Relaxed structures from a DFT study of C on Se's site beside C on Se's site across the layer in free-standing monolayer 2H-WSe2

They can include metastable forms and reference structures, such as a clean host or a free molecule. Learned potentials proposed many of the starting structures, and made any amorphous part.

A slab (C2Se70W36, charge +1, net moment 1 μB), relaxed in rev-vdW-DF2:
108
Lattice="19.8263 0 0 -9.9132 17.1701 0 0 0 19" pbc="T T F"
Se 3.284 1.893 7.819
Se 6.606 1.905 7.818
Se 9.914 1.909 7.816
Se 13.217 1.902 7.817
Se 16.537 1.893 7.812
Se -1.626 4.746 7.823
Se 1.629 4.76 7.818
Se 4.946 4.763 7.824
Se 8.259 4.767 7.818
Se 11.567 4.769 7.817
Se 14.884 4.761 7.827
Se -3.301 7.63 7.817
Se 0.001 7.644 7.811
Se 3.301 7.631 7.818
Se 6.606 7.631 7.818
Se 9.916 7.632 7.817
Se 13.221 7.629 7.818
Se -4.955 10.494 7.815
Se -1.653 10.494 7.816
Se 1.651 10.497 7.815
Se 4.958 10.493 7.816
Se 8.262 10.494 7.817
Se 11.565 10.497 7.818
Se -6.608 13.358 7.818
Se -3.304 13.354 7.817
Se 0.001 13.355 7.814
Se 3.301 13.351 7.815
Se 6.603 13.357 7.818
Se 9.913 13.371 7.827
Se -4.945 16.211 7.812
Se -1.65 16.213 7.816
Se 1.647 16.215 7.815
Se 4.951 16.213 7.817
Se 8.256 16.236 7.812
Se -8.268 16.251 7.824
C 0.008 1.912 8.624
W 9.912 0.001 9.499
W 16.521 -0.001 9.5
W -0.022 0.056 9.501
W -1.614 2.815 9.5
W 1.609 2.838 9.5
W 4.945 2.847 9.5
W 14.877 2.843 9.499
W 8.26 2.858 9.499
W 11.567 2.861 9.499
W -3.276 5.722 9.499
W 0.001 5.741 9.5
W 3.286 5.721 9.5
W 6.605 5.721 9.499
W 9.913 5.725 9.499
W 13.222 5.719 9.499
W -4.954 8.587 9.499
W -1.652 8.585 9.499
W 1.652 8.59 9.499
W 4.953 8.586 9.499
W 8.262 8.584 9.499
W 11.568 8.587 9.499
W -6.606 11.448 9.499
W -3.304 11.447 9.499
W -0.002 11.45 9.498
W 3.305 11.445 9.499
W 6.609 11.449 9.499
W 9.912 11.453 9.499
W -8.248 14.333 9.5
W -4.957 14.309 9.499
W -1.65 14.305 9.499
W 1.651 14.308 9.498
W 4.949 14.305 9.499
W 8.249 14.324 9.5
W -6.593 17.162 9.5
W -3.301 17.168 9.5
W 3.298 17.165 9.499
C 0.008 1.912 10.377
Se 3.284 1.893 11.182
Se 6.607 1.905 11.181
Se 9.914 1.908 11.182
Se 13.216 1.901 11.181
Se 16.537 1.894 11.188
Se -1.626 4.747 11.177
Se 1.629 4.76 11.182
Se 4.946 4.764 11.175
Se 8.259 4.768 11.18
Se 11.567 4.769 11.181
Se 14.884 4.762 11.171
Se -3.301 7.631 11.181
Se 0.001 7.645 11.187
Se 3.3 7.632 11.181
Se 6.606 7.631 11.18
Se 9.916 7.632 11.181
Se 13.221 7.629 11.18
Se -4.955 10.494 11.182
Se -1.653 10.494 11.181
Se 1.651 10.497 11.182
Se 4.958 10.493 11.182
Se 8.262 10.494 11.181
Se 11.565 10.497 11.18
Se -6.607 13.357 11.181
Se -3.303 13.353 11.181
Se 0.001 13.355 11.183
Se 3.3 13.351 11.183
Se 6.602 13.357 11.181
Se 9.913 13.37 11.172
Se -4.944 16.21 11.188
Se -1.649 16.213 11.182
Se 1.647 16.214 11.183
Se 4.95 16.212 11.181
Se 8.256 16.236 11.188
Se -8.267 16.25 11.177

A slab (C2Se160W81, charge +1, net moment 1 μB), relaxed in r2SCAN+rVV10:
243
Lattice="29.6926 0 0 -14.8463 25.7145 0 0 0 19" pbc="T T F"
Se 3.277 1.891 7.836
Se 6.596 1.9 7.835
Se 9.898 1.905 7.833
Se 13.196 1.905 7.834
Se 16.495 1.906 7.834
Se 19.796 1.904 7.834
Se 23.094 1.898 7.833
Se 26.412 1.89 7.83
Se -1.623 4.74 7.839
Se 1.626 4.75 7.835
Se 4.935 4.754 7.842
Se 8.243 4.759 7.834
Se 11.545 4.763 7.834
Se 14.847 4.763 7.833
Se 18.148 4.761 7.834
Se 21.45 4.76 7.833
Se 24.76 4.752 7.844
Se -3.294 7.618 7.833
Se 0 7.632 7.83
Se 3.294 7.62 7.834
Se 6.593 7.616 7.834
Se 9.896 7.618 7.833
Se 13.196 7.618 7.834
Se 16.497 7.619 7.834
Se 19.799 7.618 7.834
Se 23.1 7.614 7.834
Se -4.948 10.476 7.834
Se -1.65 10.48 7.833
Se 1.649 10.482 7.832
Se 4.949 10.476 7.833
Se 8.247 10.474 7.834
Se 11.546 10.476 7.834
Se 14.847 10.477 7.833
Se 18.146 10.475 7.834
Se 21.445 10.474 7.834
Se -6.599 13.332 7.834
Se -3.301 13.335 7.833
Se 0 13.337 7.833
Se 3.3 13.334 7.833
Se 6.598 13.333 7.834
Se 9.899 13.334 7.833
Se 13.197 13.334 7.834
Se 16.495 13.335 7.834
Se 19.795 13.334 7.833
Se -8.25 16.191 7.834
Se -4.949 16.191 7.833
Se -1.65 16.19 7.833
Se 1.649 16.191 7.833
Se 4.949 16.191 7.833
Se 8.248 16.19 7.834
Se 11.548 16.193 7.834
Se 14.847 16.195 7.834
Se 18.144 16.192 7.834
Se -9.897 19.05 7.832
Se -6.598 19.046 7.833
Se -3.3 19.047 7.833
Se 0 19.048 7.833
Se 3.298 19.046 7.833
Se 6.597 19.047 7.833
Se 9.898 19.049 7.834
Se 13.197 19.054 7.833
Se 16.495 19.056 7.834
Se -11.545 21.91 7.834
Se -8.245 21.903 7.834
Se -4.946 21.904 7.832
Se -1.649 21.904 7.833
Se 1.648 21.905 7.833
Se 4.946 21.904 7.833
Se 8.242 21.902 7.832
Se 11.541 21.908 7.834
Se 14.846 21.924 7.845
Se -13.202 24.796 7.84
Se -9.886 24.756 7.83
Se -6.594 24.759 7.833
Se -3.299 24.762 7.833
Se 0 24.763 7.833
Se 3.297 24.761 7.833
Se 6.593 24.759 7.832
Se 9.89 24.758 7.835
Se 13.194 24.785 7.83
C 0.005 1.907 8.635
W 9.898 0.001 9.499
W 13.197 -0.001 9.499
W 16.496 0.001 9.499
W 19.793 -0.001 9.499
W 26.391 -0.002 9.5
W -0.018 0.058 9.501
W -1.608 2.814 9.5
W 1.602 2.831 9.5
W 4.938 2.84 9.5
W 24.752 2.836 9.499
W 8.246 2.853 9.499
W 11.547 2.858 9.499
W 14.845 2.859 9.499
W 18.146 2.856 9.499
W 21.448 2.855 9.499
W -3.271 5.714 9.499
W 0.002 5.731 9.5
W 3.279 5.714 9.499
W 6.591 5.71 9.499
W 9.893 5.714 9.499
W 13.196 5.713 9.499
W 16.498 5.715 9.499
W 19.799 5.713 9.499
W 23.102 5.708 9.499
W -4.944 8.571 9.499
W -1.65 8.574 9.498
W 1.649 8.577 9.499
W 4.944 8.572 9.499
W 8.245 8.568 9.499
W 11.546 8.571 9.499
W 14.846 8.572 9.499
W 18.148 8.569 9.499
W 21.449 8.568 9.499
W -6.597 11.426 9.499
W -3.299 11.43 9.499
W 0 11.433 9.498
W 3.3 11.429 9.499
W 6.599 11.428 9.499
W 9.896 11.429 9.499
W 13.197 11.428 9.499
W 16.497 11.429 9.499
W 19.795 11.429 9.499
W -8.248 14.286 9.499
W -4.95 14.287 9.499
W -1.65 14.285 9.499
W 1.65 14.287 9.499
W 4.948 14.286 9.499
W 8.249 14.285 9.499
W 11.548 14.288 9.499
W 14.846 14.289 9.499
W 18.146 14.286 9.499
W -9.899 17.145 9.499
W -6.598 17.141 9.499
W -3.299 17.143 9.499
W -0.001 17.144 9.499
W 3.299 17.142 9.499
W 6.599 17.143 9.499
W 9.897 17.144 9.499
W 13.198 17.147 9.499
W 16.496 17.149 9.499
W -11.545 20.005 9.499
W -8.247 19.999 9.499
W -4.949 20 9.499
W -1.65 19.999 9.499
W 1.649 20 9.499
W 4.947 19.999 9.499
W 8.246 19.999 9.499
W 11.547 20.004 9.499
W 14.845 20.01 9.499
W -13.183 22.881 9.5
W -9.896 22.856 9.499
W -6.595 22.855 9.499
W -3.298 22.857 9.499
W -0.001 22.858 9.499
W 3.297 22.856 9.499
W 6.595 22.856 9.498
W 9.89 22.853 9.499
W 13.182 22.875 9.5
W -11.532 25.708 9.5
W -8.243 25.712 9.499
W 8.24 25.71 9.499
C 0.005 1.908 10.366
Se 3.277 1.891 11.165
Se 6.597 1.9 11.164
Se 9.898 1.905 11.164
Se 13.196 1.905 11.164
Se 16.495 1.906 11.164
Se 19.796 1.904 11.164
Se 23.093 1.898 11.164
Se 26.411 1.891 11.17
Se -1.623 4.741 11.16
Se 1.626 4.751 11.165
Se 4.935 4.755 11.157
Se 8.243 4.759 11.163
Se 11.545 4.763 11.164
Se 14.847 4.763 11.164
Se 18.148 4.761 11.164
Se 21.45 4.76 11.164
Se 24.76 4.752 11.154
Se -3.294 7.619 11.164
Se 0 7.633 11.168
Se 3.294 7.62 11.164
Se 6.593 7.616 11.163
Se 9.896 7.618 11.164
Se 13.196 7.618 11.164
Se 16.497 7.619 11.164
Se 19.799 7.618 11.164
Se 23.1 7.614 11.163
Se -4.948 10.476 11.164
Se -1.65 10.48 11.164
Se 1.649 10.482 11.164
Se 4.949 10.476 11.164
Se 8.247 10.474 11.164
Se 11.546 10.476 11.164
Se 14.847 10.477 11.164
Se 18.146 10.475 11.164
Se 21.445 10.474 11.164
Se -6.599 13.332 11.164
Se -3.301 13.335 11.164
Se 0 13.337 11.165
Se 3.3 13.334 11.164
Se 6.598 13.333 11.164
Se 9.899 13.334 11.164
Se 13.197 13.334 11.164
Se 16.495 13.335 11.164
Se 19.795 13.334 11.164
Se -8.25 16.191 11.164
Se -4.949 16.191 11.164
Se -1.65 16.19 11.164
Se 1.649 16.191 11.164
Se 4.949 16.191 11.164
Se 8.248 16.19 11.164
Se 11.548 16.193 11.164
Se 14.847 16.195 11.164
Se 18.144 16.192 11.164
Se -9.897 19.05 11.165
Se -6.598 19.046 11.164
Se -3.3 19.047 11.164
Se 0 19.048 11.164
Se 3.298 19.046 11.164
Se 6.597 19.047 11.164
Se 9.898 19.049 11.164
Se 13.197 19.053 11.164
Se 16.495 19.055 11.163
Se -11.545 21.909 11.165
Se -8.245 21.903 11.164
Se -4.946 21.904 11.165
Se -1.649 21.904 11.164
Se 1.648 21.905 11.164
Se 4.946 21.904 11.164
Se 8.242 21.902 11.165
Se 11.54 21.908 11.165
Se 14.846 21.923 11.155
Se -13.202 24.795 11.16
Se -9.885 24.755 11.169
Se -6.594 24.759 11.165
Se -3.299 24.762 11.164
Se 0 24.763 11.164
Se 3.297 24.761 11.164
Se 6.592 24.759 11.165
Se 9.889 24.757 11.164
Se 13.193 24.784 11.17

A slab (C2Se70W36), relaxed in rev-vdW-DF2:
108
Lattice="19.8263 0 0 -9.9132 17.1701 0 0 0 19" pbc="T T F"
Se 3.283 1.894 7.822
Se 6.608 1.902 7.818
Se 9.913 1.908 7.82
Se 13.218 1.902 7.816
Se 16.544 1.894 7.82
Se -1.629 4.757 7.82
Se 1.63 4.758 7.821
Se 4.941 4.761 7.83
Se 8.257 4.768 7.82
Se 11.569 4.768 7.819
Se 14.885 4.761 7.828
Se -3.299 7.634 7.817
Se 0 7.642 7.816
Se 3.3 7.633 7.817
Se 6.606 7.629 7.82
Se 9.913 7.631 7.822
Se 13.221 7.629 7.819
Se -4.957 10.493 7.82
Se -1.652 10.496 7.817
Se 1.652 10.496 7.817
Se 4.957 10.493 7.82
Se 8.262 10.497 7.82
Se 11.565 10.497 7.82
Se -6.604 13.358 7.818
Se -3.302 13.353 7.818
Se 0 13.354 7.818
Se 3.301 13.353 7.817
Se 6.605 13.357 7.817
Se 9.913 13.372 7.829
Se -8.26 16.242 7.821
Se -4.947 16.211 7.817
Se -1.65 16.214 7.818
Se 1.649 16.214 7.817
Se 4.947 16.21 7.815
Se 8.26 16.242 7.82
C 0 1.908 8.625
W 9.913 -0.001 9.5
W 0 0.057 9.5
W -1.603 2.833 9.5
W 1.603 2.833 9.501
W 4.95 2.84 9.501
W 14.876 2.84 9.499
W 8.257 2.86 9.5
W 11.569 2.859 9.499
W -3.283 5.728 9.499
W 0 5.736 9.5
W 3.283 5.729 9.501
W 6.603 5.72 9.501
W 9.913 5.72 9.5
W 13.224 5.72 9.499
W -4.953 8.583 9.5
W -1.652 8.591 9.5
W 1.652 8.59 9.5
W 4.953 8.583 9.5
W 8.258 8.587 9.5
W 11.568 8.587 9.5
W -3.303 11.448 9.5
W 0 11.448 9.5
W 3.303 11.448 9.5
W -6.609 11.451 9.5
W 6.609 11.451 9.5
W 9.913 11.454 9.5
W -8.246 14.325 9.501
W -4.952 14.306 9.501
W -1.651 14.308 9.5
W 1.651 14.308 9.499
W 4.952 14.305 9.499
W 8.246 14.325 9.5
W -6.598 17.164 9.501
W -3.3 17.168 9.501
W 3.3 17.167 9.499
W 6.598 17.164 9.499
C 0 1.908 10.376
Se 3.283 1.894 11.181
Se 6.609 1.902 11.184
Se 9.914 1.908 11.179
Se 13.218 1.902 11.182
Se 16.543 1.894 11.179
Se -1.63 4.757 11.179
Se 1.629 4.758 11.18
Se 4.941 4.761 11.172
Se 8.258 4.768 11.181
Se 11.569 4.768 11.18
Se 14.885 4.761 11.17
Se -3.299 7.633 11.182
Se 0 7.643 11.184
Se 3.299 7.634 11.183
Se 6.606 7.629 11.181
Se 9.913 7.631 11.178
Se 13.221 7.629 11.18
Se -4.957 10.492 11.18
Se -1.652 10.496 11.182
Se 1.652 10.496 11.182
Se 4.956 10.493 11.179
Se 8.261 10.497 11.18
Se 11.565 10.497 11.18
Se -6.604 13.357 11.183
Se -3.301 13.353 11.183
Se 0 13.354 11.181
Se 3.301 13.353 11.182
Se 6.604 13.358 11.183
Se 9.913 13.372 11.172
Se -8.26 16.241 11.181
Se -4.947 16.211 11.185
Se -1.649 16.214 11.183
Se 1.649 16.214 11.182
Se 4.947 16.211 11.183
Se 8.26 16.242 11.179

A slab (C2Se160W81), relaxed in r2SCAN+rVV10:
243
Lattice="29.6926 0 0 -14.8463 25.7145 0 0 0 19" pbc="T T F"
Se 3.276 1.892 7.838
Se 6.597 1.898 7.835
Se 9.896 1.904 7.835
Se 13.196 1.905 7.835
Se 16.496 1.905 7.835
Se 19.796 1.904 7.836
Se 23.095 1.898 7.833
Se 26.417 1.892 7.836
Se -1.626 4.748 7.836
Se 1.627 4.748 7.837
Se 4.931 4.752 7.846
Se 8.241 4.759 7.836
Se 11.544 4.762 7.835
Se 14.846 4.762 7.836
Se 18.148 4.762 7.835
Se 21.451 4.759 7.835
Se 24.761 4.752 7.845
Se -3.293 7.621 7.834
Se 0 7.631 7.833
Se 3.293 7.621 7.834
Se 6.592 7.614 7.836
Se 9.894 7.617 7.836
Se 13.196 7.619 7.835
Se 16.497 7.619 7.835
Se 19.798 7.617 7.836
Se 23.1 7.615 7.835
Se -4.947 10.476 7.835
Se -1.65 10.482 7.834
Se 1.649 10.482 7.834
Se 4.947 10.476 7.835
Se 8.246 10.474 7.835
Se 11.546 10.476 7.835
Se 14.846 10.476 7.835
Se 18.146 10.476 7.835
Se 21.446 10.474 7.835
Se -6.598 13.333 7.835
Se -3.3 13.335 7.835
Se 0 13.337 7.835
Se 3.3 13.335 7.835
Se 6.598 13.333 7.835
Se 9.898 13.333 7.836
Se 13.197 13.335 7.835
Se 16.496 13.335 7.835
Se 19.795 13.333 7.836
Se -8.248 16.191 7.835
Se -4.949 16.191 7.835
Se -1.65 16.192 7.835
Se 1.65 16.192 7.835
Se 4.949 16.191 7.835
Se 8.248 16.191 7.835
Se 11.548 16.193 7.835
Se 14.846 16.195 7.836
Se 18.144 16.193 7.835
Se -9.898 19.049 7.836
Se -6.597 19.047 7.835
Se -3.298 19.047 7.835
Se 0 19.048 7.835
Se 3.298 19.047 7.835
Se 6.597 19.047 7.835
Se 9.898 19.049 7.836
Se 13.198 19.055 7.836
Se 16.495 19.055 7.836
Se -11.542 21.909 7.835
Se -8.243 21.902 7.835
Se -4.946 21.903 7.835
Se -1.649 21.905 7.835
Se 1.649 21.905 7.835
Se 4.946 21.903 7.835
Se 8.243 21.902 7.834
Se 11.542 21.909 7.834
Se 14.847 21.925 7.846
Se -13.197 24.789 7.837
Se -9.888 24.757 7.834
Se -6.594 24.759 7.834
Se -3.298 24.762 7.835
Se 0 24.762 7.835
Se 3.298 24.762 7.835
Se 6.593 24.759 7.834
Se 9.888 24.756 7.832
Se 13.197 24.789 7.836
C 0 1.905 8.633
W 9.899 -0.001 9.5
W 13.197 0 9.5
W 16.496 0 9.5
W 19.793 -0.002 9.5
W 0 0.059 9.5
W -1.598 2.827 9.5
W 1.598 2.828 9.501
W 4.941 2.834 9.501
W 24.752 2.834 9.499
W 8.244 2.854 9.5
W 11.546 2.857 9.5
W 14.846 2.857 9.5
W 18.147 2.857 9.5
W 21.449 2.854 9.5
W -3.275 5.719 9.499
W 0 5.726 9.5
W 3.275 5.719 9.501
W 6.589 5.709 9.501
W 9.893 5.712 9.5
W 13.195 5.714 9.5
W 16.497 5.714 9.5
W 19.8 5.711 9.5
W 23.103 5.709 9.499
W -4.944 8.569 9.5
W -1.649 8.578 9.5
W 1.649 8.578 9.5
W 4.944 8.569 9.5
W 8.244 8.569 9.5
W 11.545 8.57 9.5
W 14.846 8.571 9.5
W 18.147 8.57 9.5
W 21.449 8.569 9.5
W -6.598 11.428 9.5
W -3.299 11.431 9.5
W 0 11.433 9.5
W 3.299 11.431 9.5
W 6.598 11.428 9.5
W 9.896 11.428 9.5
W 13.196 11.429 9.5
W 16.496 11.429 9.5
W 19.796 11.428 9.5
W -8.248 14.286 9.5
W -4.949 14.286 9.5
W -1.65 14.288 9.5
W 1.65 14.288 9.5
W 4.949 14.286 9.5
W 8.248 14.286 9.5
W 11.547 14.287 9.5
W 14.846 14.288 9.5
W 18.145 14.287 9.5
W -9.898 17.144 9.5
W -6.598 17.143 9.5
W -3.299 17.143 9.5
W 0 17.143 9.5
W 3.299 17.143 9.5
W 6.598 17.143 9.5
W 9.898 17.144 9.5
W 13.196 17.149 9.5
W 16.496 17.149 9.5
W -11.546 20.006 9.5
W -8.245 19.999 9.5
W -4.947 19.999 9.5
W -1.649 20 9.5
W 1.649 20 9.5
W 4.947 19.999 9.5
W 8.245 19.999 9.5
W 11.546 20.006 9.5
W 14.846 20.011 9.5
W -13.181 22.876 9.501
W -9.892 22.854 9.501
W -6.595 22.855 9.5
W -3.298 22.857 9.5
W 0 22.857 9.5
W 3.298 22.857 9.5
W 6.595 22.855 9.5
W 9.892 22.854 9.499
W 13.181 22.876 9.5
W -11.537 25.709 9.501
W -8.242 25.711 9.501
W 8.242 25.711 9.499
W 11.537 25.709 9.499
C 0 1.905 10.368
Se 3.275 1.892 11.165
Se 6.598 1.898 11.167
Se 9.896 1.904 11.164
Se 13.196 1.905 11.165
Se 16.496 1.905 11.165
Se 19.797 1.904 11.164
Se 23.096 1.898 11.165
Se 26.417 1.892 11.163
Se -1.627 4.748 11.163
Se 1.626 4.749 11.164
Se 4.931 4.752 11.155
Se 8.241 4.759 11.165
Se 11.544 4.762 11.164
Se 14.846 4.762 11.164
Se 18.148 4.762 11.164
Se 21.452 4.759 11.164
Se 24.761 4.752 11.154
Se -3.293 7.621 11.166
Se 0 7.631 11.167
Se 3.293 7.622 11.166
Se 6.592 7.615 11.164
Se 9.894 7.617 11.164
Se 13.196 7.619 11.164
Se 16.497 7.619 11.164
Se 19.798 7.617 11.164
Se 23.1 7.615 11.164
Se -4.947 10.476 11.164
Se -1.649 10.482 11.165
Se 1.649 10.482 11.165
Se 4.947 10.476 11.164
Se 8.246 10.474 11.164
Se 11.546 10.476 11.164
Se 14.846 10.476 11.164
Se 18.146 10.476 11.164
Se 21.446 10.474 11.164
Se -6.598 13.333 11.165
Se -3.3 13.335 11.165
Se 0 13.337 11.165
Se 3.3 13.335 11.165
Se 6.598 13.333 11.165
Se 9.898 13.333 11.164
Se 13.197 13.335 11.164
Se 16.496 13.335 11.164
Se 19.795 13.333 11.164
Se -8.248 16.191 11.165
Se -4.949 16.191 11.165
Se -1.65 16.192 11.165
Se 1.65 16.192 11.165
Se 4.949 16.191 11.165
Se 8.248 16.191 11.165
Se 11.548 16.193 11.164
Se 14.846 16.195 11.164
Se 18.144 16.193 11.164
Se -9.897 19.049 11.164
Se -6.597 19.047 11.165
Se -3.298 19.047 11.165
Se 0 19.048 11.165
Se 3.298 19.047 11.165
Se 6.597 19.047 11.165
Se 9.897 19.05 11.164
Se 13.198 19.055 11.164
Se 16.495 19.055 11.164
Se -11.542 21.909 11.167
Se -8.243 21.902 11.166
Se -4.946 21.903 11.165
Se -1.649 21.905 11.165
Se 1.649 21.905 11.165
Se 4.946 21.903 11.165
Se 8.243 21.902 11.165
Se 11.542 21.909 11.166
Se 14.846 21.925 11.155
Se -13.197 24.789 11.164
Se -9.887 24.756 11.168
Se -6.593 24.759 11.166
Se -3.298 24.762 11.165
Se 0 24.762 11.165
Se 3.298 24.762 11.165
Se 6.594 24.759 11.165
Se 9.887 24.756 11.166
Se 13.197 24.789 11.163

A slab (C2Se70W36, charge -1, net moment 1 μB), relaxed in rev-vdW-DF2:
108
Lattice="19.8263 0 0 -9.9132 17.1701 0 0 0 19" pbc="T T F"
Se 3.274 1.904 7.814
Se 6.602 1.904 7.817
Se 9.913 1.907 7.823
Se 13.224 1.904 7.815
Se 16.553 1.904 7.81
Se -1.633 4.745 7.811
Se 1.634 4.745 7.813
Se 4.943 4.762 7.831
Se 8.257 4.767 7.822
Se 11.569 4.767 7.821
Se 14.883 4.762 7.829
Se -3.298 7.627 7.816
Se 0 7.626 7.821
Se 3.298 7.627 7.817
Se 6.604 7.629 7.822
Se 9.913 7.631 7.824
Se 13.222 7.63 7.821
Se -4.956 10.493 7.823
Se -1.652 10.492 7.819
Se 1.651 10.492 7.82
Se 4.956 10.493 7.823
Se 8.26 10.497 7.821
Se 11.566 10.498 7.821
Se -6.609 13.362 7.817
Se -3.305 13.356 7.82
Se 0 13.354 7.821
Se 3.305 13.355 7.819
Se 6.609 13.362 7.816
Se 9.913 13.37 7.83
Se -8.273 16.245 7.812
Se -4.961 16.219 7.822
Se -1.654 16.216 7.82
Se 1.653 16.216 7.819
Se 4.961 16.218 7.82
Se 8.273 16.245 7.811
C 0 1.908 8.638
W 0 0.046 9.5
W 3.297 0.004 9.501
W 6.609 0.001 9.501
W 13.218 0 9.499
W 16.529 0.004 9.499
W -1.613 2.839 9.499
W 1.612 2.839 9.501
W 4.948 2.844 9.502
W 14.879 2.843 9.499
W 8.254 2.858 9.501
W 11.572 2.857 9.5
W -3.284 5.725 9.5
W 0 5.716 9.5
W 3.284 5.725 9.502
W 6.605 5.721 9.502
W 9.913 5.719 9.501
W 13.221 5.721 9.5
W -4.949 8.581 9.5
W -1.653 8.585 9.5
W 1.653 8.584 9.501
W 4.949 8.581 9.501
W 8.257 8.587 9.501
W 11.569 8.587 9.501
W -3.302 11.448 9.501
W 0 11.446 9.501
W 3.302 11.448 9.5
W -6.609 11.455 9.501
W 6.609 11.455 9.5
W 9.913 11.451 9.501
W -8.25 14.326 9.501
W -4.957 14.308 9.501
W -1.653 14.309 9.501
W 1.653 14.309 9.5
W 4.957 14.308 9.499
W 8.249 14.325 9.5
W 0 17.167 9.5
C -0.001 1.908 10.364
Se 3.273 1.904 11.19
Se 6.602 1.904 11.186
Se 9.914 1.907 11.178
Se 13.225 1.904 11.183
Se 16.552 1.904 11.187
Se -1.634 4.745 11.188
Se 1.633 4.745 11.19
Se 4.943 4.762 11.172
Se 8.258 4.767 11.181
Se 11.57 4.766 11.18
Se 14.883 4.761 11.17
Se -3.298 7.627 11.184
Se 0 7.626 11.18
Se 3.298 7.627 11.185
Se 6.605 7.63 11.181
Se 9.914 7.631 11.177
Se 13.222 7.629 11.18
Se -4.956 10.493 11.178
Se -1.652 10.492 11.182
Se 1.651 10.492 11.182
Se 4.956 10.494 11.178
Se 8.26 10.498 11.18
Se 11.566 10.498 11.18
Se -6.609 13.362 11.185
Se -3.305 13.355 11.182
Se 0 13.354 11.18
Se 3.305 13.356 11.181
Se 6.609 13.363 11.184
Se 9.913 13.371 11.171
Se -8.273 16.245 11.189
Se -4.961 16.219 11.18
Se -1.653 16.216 11.182
Se 1.654 16.216 11.181
Se 4.961 16.219 11.178
Se 8.272 16.245 11.188
